{"compound": "lithium copper niobium oxide (Li3Cu4NbO8)", "space_group": "C2/m", "system": "uniaxial strain ∥ [001]: +2.4%", "method": "PBEsol", "longest distance from O to its first shell of neighbours [Å]": 2.227, "mean transverse strain [%]": -0.755}
{"compound": "lanthanum yttrium oxide (LaYO3)", "space_group": "C2/m", "system": "(001)-plane biaxial strain: -1%", "method": "r²SCAN", "longest distance from O to its first shell of neighbours [Å]": 3.001, "strain normal to the (001) plane [%]": 0.516}
{"compound": "niobium vanadium oxide (NbVO4)", "space_group": "Cmmm", "method": "PBEsol", "remark": "not the ground state", "longest distance from O to its first shell of neighbours [Å]": 2.007}
{"compound": "cadmium zinc oxide (CdZn2O3)", "space_group": "Cmc2_1", "system": "(001)-plane biaxial strain: +1%", "method": "PBE", "longest distance from O to its first shell of neighbours [Å]": 2.254, "strain normal to the (001) plane [%]": -1.034}
{"compound": "tantalum pentoxide (Ta2O5)", "space_group": "C2/m", "system": "uniaxial strain ∥ [010]: -1.6%", "method": "PBEsol", "longest distance from O to its first shell of neighbours [Å]": 2.066, "mean transverse strain [%]": 1.566}
{"compound": "titanium niobium tantalum oxide (TiNb2TaO8)", "space_group": "Pm", "system": "(010)-plane biaxial strain: +2.4%", "method": "PBE", "longest distance from O to its first shell of neighbours [Å]": 2.318, "strain normal to the (010) plane [%]": -1.673}
{"compound": "cuprous chromite (CuCrO2)", "space_group": "C2/m", "system": "uniaxial strain ∥ [001]: +2.4%", "method": "PBEsol", "longest distance from O to its first shell of neighbours [Å]": 1.977, "mean transverse strain [%]": -1.082}
{"compound": "ZrSi2O6", "space_group": "C222", "system": "(001)-plane biaxial strain: +2.4%", "method": "PBEsol", "longest distance from O to its first shell of neighbours [Å]": 1.629, "strain normal to the (001) plane [%]": -3.179}
{"compound": "brookite TiO2", "space_group": "Pbca", "system": "+0.5% biaxial strain in the (001) plane", "method": "PBEsol", "longest distance from O to its first shell of neighbours [Å]": 2.057}
{"compound": "hafnium tantalum oxide (HfTa3O8)", "space_group": "Pmmm", "system": "uniaxial strain ∥ [010]: -1.5%", "method": "PBEsol", "longest distance from O to its first shell of neighbours [Å]": 2.088, "mean transverse strain [%]": 0.422}
{"compound": "silica (SiO2)", "space_group": "C2/c", "system": "uniaxial strain ∥ [001]: +1.5%", "method": "PBE", "longest distance from O to its first shell of neighbours [Å]": 1.627}
{"compound": "ordered BaZr0.5Ti0.5O3", "space_group": "Pmm2", "method": "PBEsol", "longest distance from O to its first shell of neighbours [Å]": 2.120}
{"compound": "bismuth tantalate (BiTaO4)", "space_group": "Cmc2_1", "system": "uniaxial strain ∥ [100]: +1.5%", "method": "PBE", "longest distance from O to its first shell of neighbours [Å]": 2.414, "mean transverse strain [%]": -0.605}
{"compound": "niobium dioxide (NbO2)", "space_group": "C2/m", "system": "uniaxial strain ∥ [001]: -3%", "method": "PBE", "longest distance from O to its first shell of neighbours [Å]": 2.140, "mean transverse strain [%]": 0.860}
{"compound": "lanthanum niobium oxide (La3NbO7)", "space_group": "Cmcm", "system": "uniaxial strain ∥ [100]: +2.4%", "method": "r²SCAN", "longest distance from O to its first shell of neighbours [Å]": 2.446, "mean transverse strain [%]": -0.941}
{"compound": "Sn3SiO8", "space_group": "P2", "system": "+2% uniaxial strain along [100]", "method": "PBEsol", "longest distance from O to its first shell of neighbours [Å]": 2.093, "mean transverse strain [%]": -0.679}
{"compound": "ordered Ge0.5Si0.5O2", "space_group": "C2", "system": "(010)-plane biaxial strain: +3%", "method": "PBE", "longest distance from O to its first shell of neighbours [Å]": 1.774, "strain normal to the (010) plane [%]": -0.300}
{"compound": "HfO2", "space_group": "Pca21", "system": "+2% biaxial strain in the (001) plane", "method": "PBEsol", "longest distance from O to its first shell of neighbours [Å]": 2.281, "strain normal to the (001) plane [%]": -1.196}
{"compound": "SiGe3O8", "space_group": "Immm", "system": "-3% biaxial strain in the (001) plane", "method": "PBE", "longest distance from O to its first shell of neighbours [Å]": 1.966, "strain normal to the (001) plane [%]": 0.921}
{"compound": "niobium vanadium oxide (NbVO5)", "space_group": "Cm", "system": "(001)-plane biaxial strain: -1.5%", "method": "PBEsol", "longest distance from O to its first shell of neighbours [Å]": 2.160}
{"compound": "Ba2HfPbO6", "space_group": "P4/mmm", "system": "-2.4% uniaxial strain along [001]", "method": "r²SCAN", "remark": "doubtful", "longest distance from O to its first shell of neighbours [Å]": 2.128}
{"compound": "BaTiO3", "space_group": "Amm2", "system": "+0.75% uniaxial strain along [001]", "method": "PBEsol", "longest distance from O to its first shell of neighbours [Å]": 1.984, "mean transverse strain [%]": -0.094}
{"compound": "W2MoO9", "space_group": "Cmmm", "system": "-1.5% uniaxial strain along [010]", "method": "PBE", "longest distance from O to its first shell of neighbours [Å]": 1.926, "mean transverse strain [%]": 0.206}
{"compound": "ordered Hf0.25Zr0.5Ti0.25O2", "space_group": "Cm", "system": "uniaxial strain ∥ [100]: +0.75%", "method": "PBE", "longest distance from O to its first shell of neighbours [Å]": 2.256, "mean transverse strain [%]": -0.267}
{"compound": "molybdenum trioxide (MoO3)", "space_group": "Cmcm", "system": "pressurized to 1 GPa", "method": "rev-vdW-DF2", "longest distance from O to its first shell of neighbours [Å]": 1.942, "change in volume [%]": -2.873}